When an O atom (neighbours Ga at 1.89 Å (which has 3 O), In at 2.12 Å (5 O), In at 2.31 Å (5 O), In at 2.38 Å (6 O); 3.38 Å from the defect) at an O vacancy (charge +1; the missing O was bonded to 3 Ga; nearest metals Ga at 1.8 Å, Ga at 2.0 Å, Ga at 2.2 Å, In at 3.3 Å and Ga at 3.4 Å) in amorphous indium-gallium oxide (1:2 In:Ga) is calculated with HSE06 on r²SCAN geometries (remark: a learned potential made the glass; this form is never the stable one in HSE06), the atomic s spin population ρs in the PAW sphere is 0.006 electrons and the p component of the local spin magnetization in the PAW sphere is 0.074 electrons.
We ran r²SCAN+rVV10 on Al on Hf's site in 1T-HfS2 (P-3m1) and found that its distance between Al and its nearest neighbor S in the -1 charge state is 2.45 Å and its distance of the Al atom from the lattice site, charge -1 is 0.01 Å.